[PBE] tetragonal SnSi5 (100) surface (I-4m2, #119), d_slab = 7.9 Å, hydrogen termination: electron affinity = 3.65 eV
[PBEsol] trigonal Zn4SSe2Te (11-20) surface (P3m1, #156), 6.1 Å thick: electron affinity = 3.65 eV
[PBE+D3(BJ)] magnesium monoxide, (10-10)-oriented film, approx. thickness 14 Å, Cd instead of the outermost Mg: electron affinity = 3.90 eV
[PBE] monoclinic hafnium dioxide (010) surface, 7.7 Å thick: electron affinity = 1.75 eV [measured: HfO2 (phase not stated): electron affinity 2.7 eV]
[HSE06@PBE] ordered WTe0.25Se1.75, freestanding sheet (remark: doubtful): electron affinity = 2.98 eV
[r²SCAN] trigonal ordered Cd0.5Zn0.5Se (11-20) surface (P3m1, #156), 4.1 Å thick: electron affinity = 3.44 eV
[PBEsol] WSeTe, neutral antisite tellurium on the selenium sublattice in a sheet, supercell of 36 atoms (remark: doubtful): electron affinity = 3.90 eV
[PBEsol] SrFI, freestanding sheet: electron affinity = 2.20 eV
[HSE06] MoSeTe (P63mc), sheet, 3 layers (remark: doubtful: the run may have ended in a false, metastable or unconverged electronic or spin state): electron affinity = 3.28 eV
[PBE] corundum-type indium sesquioxide (0001) surface (R-3c, #167), 4.9 Å thick: electron affinity = 4.40 eV [measured: In2O3 (Ia-3): electron affinity 4.45 eV]
[PBEsol] ZrHfO4 (P21/m), (010) surface, 5.2 Å film: electron affinity = 2.41 eV
[PBE] zinc-blende gallium mononitride (110) surface (F-43m, #216), 6.4 Å thick: electron affinity = 4.26 eV [measured: GaN (wurtzite, P63mc): electron affinity 4.1 eV (298 K)]
[PBE] tetragonal CsTlClI (110) surface (P4mm, #99), 7.0 Å thick: electron affinity = 1.70 eV
[PBEsol] cubic ordered Sn0.5Ge0.5 (110) surface (F-43m, #216), d_slab = 6.5 Å, hydrogen termination: electron affinity = 3.68 eV
[MS2] cadmium(II) telluride (110) surface, 11.7 Å thick: electron affinity = 3.94 eV [measured: CdTe (cubic, F-43m): electron affinity 4.28 eV]
[PBE] ZnGeN2 (R3m), (11-20) surface, 4.8 Å film: electron affinity = 5.01 eV
[r²SCAN] Al4TeSeSO, freestanding sheet (remark: doubtful): electron affinity = 4.05 eV
[PBE+D3(BJ)] gallium monosulfide, freestanding sheet: electron affinity = 3.71 eV
[PBE] ferroelectric LiTaO3 (R3c), (11-20) surface, 7.7 Å film: electron affinity = 3.99 eV
[HSE06@PBE] monoclinic calcium dicarbide-II (010) surface, 6.1 Å thick: electron affinity = 2.56 eV
[HSE06@PBE] cubic SnOS (001) surface (P213, #198), 8.6 Å thick: electron affinity = 5.10 eV
[HSE06@PBE] ZnTe, (10-10) film, about 7 Å thick, with Se for the outermost Te: electron affinity = 3.49 eV
[PBE+D3(BJ)] brucite MgH2O2 (P-3m1), sheet, 2 layers: electron affinity = 1.15 eV
[HSE06] Al4TeSeS2, freestanding sheet (remark: doubtful): electron affinity = 3.65 eV